rock-salt LaAs [Fm-3m]
functional: GGA-PBE
remark: without LO-TO splitting
top optical phonon: 121 cm⁻¹